Computed values

Cr3MnSn2 (space group P4mm)
functional: DFT-HSE06
bulk modulus: 197 GPa

ZnGa<sub>2</sub>S<sub>2</sub>Te<sub>2</sub> (space group P1, #1)
functional: PET-MAD-S 1.6+D3(BJ) (machine-learned potential)
bulk modulus: 43 GPa

CsGaBr<sub>3</sub> (space group P-1, #2)
functional: DFT-PBEsol
bulk modulus: 7 GPa

Y<sub>3</sub>GaN (space group Pm-3m, #221)
functional: SevenNet-0 (machine-learned potential)
bulk modulus: 85 GPa